DFT results

PBEsol predicts that R-Nb$_2$O$_5$ in No. 12 (ε_[001] = -1%, uniaxial) has a strain energy per atom of 1.021 meV per atom and a uniaxial tensile stress (negative in compression) of -2.439 GPa.

BLYP predicts that orthorhombic TiGeO$_4$ in No. 65 (ε_[001] = -1.5%, uniaxial) has a strain energy per atom of 2.829 meV per atom and a uniaxial tensile stress (negative in compression) of -5.797 GPa.

optB88-vdW gives monoclinic In$_2$AlGaAs$_2$Sb$_2$ in No. 6 ((001) plane strained biaxially by +3%) a strain energy per atom of 14.53 meV per atom and a mean biaxial stress (tension positive) of 2.539 GPa.

SevenNet-l3i5 (machine-learned potential) predicts that Heusler MnCo$_2$Sn (ε_[110] = -3%, uniaxial) has a strain energy per atom of 1.828 meV per atom and a uniaxial tensile stress (negative in compression) of -1.266 GPa.